Simulation summary

Formula; System; Method; Remark; Shortest distance across the vacancy, Si-Si (charge state -1) [Å]; Largest Hirshfeld spin of one atom, on Si (charge state -1) [μB]
near-interface Si vacancy in Si4O5N2/Si(001); 3.3 Å into Si from interface 2, 4-fold Si-coordinated site; HSE06 hybrid DFT; "one site in one model; the carrier is trapped on other atoms nearby; its rebonding leaves an atom further out short of a bond; a broken-symmetry spin state"; 2.47; 0.64